First-principles data

an isolated pair of neutral Ne and Tc atoms, lowest electronic state found, relative to the separate atoms | scalar-relativistic CCSD(T) (remark: not checked against measurements) | V(r = 0.3 Å) 3283.9 eV | V(r = 0.35 Å) 2242.7 eV | V(r = 0.4 Å) 1598.0 eV | V(r = 0.45 Å) 1172.9 eV | V(r = 0.5 Å) 867.9 eV | V(r = 0.6 Å) 473.0 eV
an isolated pair of neutral H and Pb atoms, lowest electronic state found, relative to the separate atoms | scalar-relativistic CCSD(T) (remark: not checked against measurements; lacks spin-orbit coupling, which matters here) | V(r = 0.45 Å) 199.4 eV | V(r = 0.5 Å) 146.9 eV | V(r = 0.6 Å) 83.41 eV | V(r = 0.7 Å) 49.72 eV | V(r = 0.8 Å) 30.52 eV | V(r = 0.9 Å) 18.68 eV
isolated neutral Li–Na diatomic system, lowest-energy state found, with respect to the isolated atoms | scalar-relativistic MP2 (remark: not checked against measurements) | V(r = 1.2 Å) 5.768 eV | V(r = 1.3 Å) 4.235 eV | V(r = 1.4 Å) 3.189 eV | V(r = 1.5 Å) 2.427 eV | V(r = 1.6 Å) 1.836 eV | V(r = 1.8 Å) 0.950 eV
an isolated pair of neutral P and Hg atoms, lowest electronic state found, relative to the separate atoms | scalar-relativistic ωB97M-V (remark: not checked against measurements) | V(r = 0.25 Å) 11085.7 eV | V(r = 0.3 Å) 7105.2 eV | V(r = 0.35 Å) 4787.7 eV | V(r = 0.4 Å) 3335.2 eV | V(r = 0.45 Å) 2371.1 eV | V(r = 0.5 Å) 1720.5 eV
isolated neutral Ba–La diatomic system, lowest-energy state found, with respect to the isolated atoms | scalar-relativistic r2SCAN (remark: not checked against measurements; r2SCAN's free La atom has a configuration that isn't the lowest in CCSD(T)) | V(r = 2 Å) 8.610 eV | V(r = 2.2 Å) 3.163 eV | V(r = 2.4 Å) 0.640 eV | V(r = 2.6 Å) -0.459 eV | V(r = 2.8 Å) -1.039 eV
isolated neutral Ar–Bi diatomic system, lowest-energy state found, with respect to the isolated atoms | scalar-relativistic CCSD(T) (remark: not checked against measurements) | V(r = 0.4 Å) 4069.1 eV | V(r = 0.45 Å) 2900.0 eV | V(r = 0.5 Å) 2126.0 eV | V(r = 0.6 Å) 1224.2 eV | V(r = 0.7 Å) 732.0 eV | V(r = 0.8 Å) 452.0 eV
isolated neutral V–Ba diatomic system, lowest-energy state found, with respect to the isolated atoms | scalar-relativistic LDA (remark: not checked against measurements) | V(r = 0.3 Å) 8022.1 eV | V(r = 0.35 Å) 5418.9 eV | V(r = 0.4 Å) 3820.8 eV | V(r = 0.45 Å) 2759.8 eV | V(r = 0.5 Å) 1995.0 eV | V(r = 0.6 Å) 1077.1 eV
an isolated pair of neutral Cl and Ir atoms, lowest electronic state found, relative to the separate atoms | scalar-relativistic CCSD(T) (remark: not checked against measurements; lacks spin-orbit coupling, which matters here) | V(r = 1 Å) 131.5 eV | V(r = 1.1 Å) 80.32 eV | V(r = 1.2 Å) 49.00 eV | V(r = 1.3 Å) 29.35 eV | V(r = 1.4 Å) 16.81 eV | V(r = 1.5 Å) 8.784 eV
isolated neutral Al–Br diatomic system, lowest-energy state found, with respect to the isolated atoms | scalar-relativistic MP2 (remark: not checked against measurements) | V(r = 0.5 Å) 939.6 eV | V(r = 0.6 Å) 541.3 eV | V(r = 0.7 Å) 314.3 eV | V(r = 0.8 Å) 192.5 eV | V(r = 0.9 Å) 124.4 eV | V(r = 1 Å) 83.39 eV
isolated neutral Ge–Xe diatomic system, lowest-energy state found, with respect to the isolated atoms | scalar-relativistic ωB97M-V (remark: not checked against measurements) | V(r = 0.7 Å) 838.5 eV | V(r = 0.8 Å) 511.4 eV | V(r = 0.9 Å) 316.3 eV | V(r = 1 Å) 202.2 eV | V(r = 1.1 Å) 134.1 eV | V(r = 1.2 Å) 91.39 eV
isolated neutral O–Mg diatomic system, lowest-energy state found, with respect to the isolated atoms | scalar-relativistic Hartree-Fock (remark: not checked against measurements) | V(r = 0.07 Å) 12400.4 eV | V(r = 0.1 Å) 7352.9 eV | V(r = 0.125 Å) 5160.9 eV | V(r = 0.15 Å) 3811.1 eV | V(r = 0.2 Å) 2307.7 eV | V(r = 0.25 Å) 1513.1 eV
an isolated pair of neutral Y and Rh atoms, lowest electronic state found, relative to the separate atoms | scalar-relativistic PBE0 (remark: not checked against measurements) | V(r = 1.3 Å) 37.70 eV | V(r = 1.4 Å) 20.67 eV | V(r = 1.5 Å) 10.05 eV | V(r = 1.6 Å) 3.518 eV | V(r = 1.8 Å) -2.655 eV | V(r = 2 Å) -4.427 eV
isolated neutral Os–Pt diatomic system, lowest-energy state found, with respect to the isolated atoms | scalar-relativistic MP2 (remark: not checked against measurements; lacks spin-orbit coupling, which matters here) | V(r = 1.1 Å) 189.4 eV | V(r = 1.2 Å) 115.2 eV | V(r = 1.3 Å) 69.16 eV | V(r = 1.4 Å) 40.62 eV | V(r = 1.5 Å) 22.87 eV | V(r = 1.8 Å) 1.565 eV
isolated neutral Mn–Cd diatomic system, lowest-energy state found, with respect to the isolated atoms | scalar-relativistic CCSD(T) (remark: not checked against measurements; less sure, as one determinant describes the pair poorly) | V(r = 1.2 Å) 65.24 eV
isolated neutral O–Au diatomic system, lowest-energy state found, with respect to the isolated atoms | scalar-relativistic MP2 (remark: not checked against measurements) | V(r = 0.5 Å) 964.0 eV | V(r = 0.6 Å) 526.0 eV | V(r = 0.7 Å) 295.6 eV | V(r = 0.8 Å) 171.9 eV | V(r = 0.9 Å) 102.1 eV | V(r = 1 Å) 60.51 eV
isolated neutral H–Ba diatomic system, lowest-energy state found, with respect to the isolated atoms | scalar-relativistic LDA (remark: not checked against measurements) | V(r = 1.2 Å) 5.946 eV | V(r = 1.3 Å) 3.394 eV | V(r = 1.4 Å) 1.588 eV | V(r = 1.5 Å) 0.292 eV | V(r = 1.6 Å) -0.639 eV | V(r = 1.8 Å) -1.766 eV
isolated neutral Ne–Bi diatomic system, lowest-energy state found, with respect to the isolated atoms | scalar-relativistic MP2 (remark: not checked against measurements) | V(r = 0.35 Å) 3490.1 eV | V(r = 0.4 Å) 2454.7 eV | V(r = 0.45 Å) 1768.2 eV | V(r = 0.5 Å) 1293.9 eV | V(r = 0.6 Å) 724.7 eV | V(r = 0.7 Å) 431.5 eV
isolated neutral Ge–Pd diatomic system, lowest-energy state found, with respect to the isolated atoms | scalar-relativistic MP2 (remark: not checked against measurements) | V(r = 1.4 Å) 20.73 eV | V(r = 1.5 Å) 11.03 eV | V(r = 1.6 Å) 4.937 eV | V(r = 1.8 Å) -1.108 eV | V(r = 2 Å) -3.015 eV
isolated neutral Ge–Y diatomic system, lowest-energy state found, with respect to the isolated atoms | scalar-relativistic r2SCAN (remark: not checked against measurements) | V(r = 1.3 Å) 42.68 eV | V(r = 1.4 Å) 27.79 eV | V(r = 1.5 Å) 17.89 eV | V(r = 1.6 Å) 11.26 eV | V(r = 1.8 Å) 3.631 eV | V(r = 2 Å) 0.004 eV
isolated neutral Li–C diatomic system, lowest-energy state found, with respect to the isolated atoms | scalar-relativistic r2SCAN (remark: not checked against measurements) | V(r = 0.6 Å) 36.05 eV | V(r = 0.7 Å) 23.15 eV | V(r = 0.8 Å) 15.69 eV | V(r = 0.9 Å) 10.79 eV | V(r = 1 Å) 7.270 eV | V(r = 1.1 Å) 4.694 eV
an isolated pair of neutral He and Ir atoms, lowest electronic state found, relative to the separate atoms | scalar-relativistic LDA (remark: not checked against measurements; lacks spin-orbit coupling, which matters here) | V(r = 0.6 Å) 139.3 eV | V(r = 0.7 Å) 79.35 eV | V(r = 0.8 Å) 45.92 eV | V(r = 0.9 Å) 26.44 eV | V(r = 1 Å) 14.87 eV | V(r = 1.1 Å) 8.031 eV
isolated neutral Ti–Pt diatomic system, lowest-energy state found, with respect to the isolated atoms | scalar-relativistic r2SCAN (remark: not checked against measurements; r2SCAN's free Ti atom has a configuration that isn't the lowest in CCSD(T); lacks spin-orbit coupling, which matters here) | V(r = 1 Å) 141.2 eV | V(r = 1.1 Å) 85.19 eV | V(r = 1.2 Å) 50.95 eV | V(r = 1.3 Å) 29.48 eV | V(r = 1.4 Å) 15.76 eV | V(r = 1.5 Å) 7.240 eV
an isolated pair of neutral V and Ni atoms, lowest electronic state found, relative to the separate atoms | scalar-relativistic MP2 (remark: not checked against measurements; less sure, as one determinant describes the pair poorly) | V(r = 2 Å) -2.652 eV
isolated neutral N–Ca diatomic system, lowest-energy state found, with respect to the isolated atoms | scalar-relativistic LDA (remark: not checked against measurements) | V(r = 0.9 Å) 36.91 eV | V(r = 1 Å) 20.41 eV | V(r = 1.1 Å) 11.14 eV | V(r = 1.2 Å) 5.784 eV | V(r = 1.3 Å) 2.502 eV | V(r = 1.4 Å) 0.342 eV